Calculated properties

Sc2Ir6B (space group Fm-3m), Sc-site Y, 1-in-8 replacement by rev-vdW-DF2 (remark: doubtful) -> density of states within about 0.4 eV of the Fermi level 0.463 states/eV per atom
Y8BiTe4Se3 (space group R-3m) by PBEsol -> density of states within about 0.4 eV of the Fermi level 0.463 states/eV per atom
WRuCu2Al6 (space group Amm2) by PBEsol -> density of states within about 0.4 eV of the Fermi level 0.469 states/eV per atom
Y2NiZn (space group Fm-3m), Ni-site Cu, dopant: Cu, 12.5% by LDA -> density of states within about 0.4 eV of the Fermi level 0.762 states/eV per atom
Co2ZrSi2 (space group I4/mmm), Co-site Hf, 1-in-10 replacement by HSE06 -> density of states within about 0.4 eV of the Fermi level 0.327 states/eV per atom
TiTaNb3 (space group P-1), neutral Ti vacancy, 30-atom supercell by optB88-vdW -> density of states within about 0.4 eV of the Fermi level 1.416 states/eV per atom
Ag2GaS3 (space group Cc) by r2SCAN -> density of states within about 0.4 eV of the Fermi level 0.513 states/eV per atom
Ta4Nb2TiC7 (space group Cm), neutral C vacancy (site 7 of 7), 42-atom supercell by HSE06 -> density of states within about 0.4 eV of the Fermi level 0.288 states/eV per atom
D022 VAl3, vanadium-site Hf, 1-in-9 replacement by r2SCAN -> density of states within about 0.4 eV of the Fermi level 0.273 states/eV per atom
Zr4InN3 (space group P6_3/mmc), N-site P (site 2 of 2), 1-in-18 replacement by TM -> density of states within about 0.4 eV of the Fermi level 0.295 states/eV per atom
ScPd2Zn3 (space group P6/mmm) by r²SCAN+SOC -> density of states within about 0.4 eV of the Fermi level 0.517 states/eV per atom
LaAuGa2 (space group R-3m), Ge substituting for Ga, 1 in 16 by r²SCAN+SOC -> density of states within about 0.4 eV of the Fermi level 0.419 states/eV per atom
PdCu4Sb (space group F-43m), neutral Sb antisite on the Pd site, 24-atom supercell by HISS -> density of states within about 0.4 eV of the Fermi level 0.192 states/eV per atom
Mg3RhPd2Ga3 (space group P-62m), neutral Rh antisite on the Ga site, 27-atom supercell by MS0 -> density of states within about 0.4 eV of the Fermi level 0.428 states/eV per atom
VCr3Al5 (space group Imm2) by PBEsol (remark: doubtful: the cells may differ in a second way, such as a distortion that only some of them made, so their differences needn't come from the stated change) -> density of states within about 0.4 eV of the Fermi level 0.757 states/eV per atom, shear modulus (Hill average) 72.05 GPa, Young's modulus (Hill average) 182.8 GPa
δ-Al3Ni2 (space group P-3m1), Sn substituting for Al (11-fold site), 1 in 18 by HISS -> density of states within about 0.4 eV of the Fermi level 0.197 states/eV per atom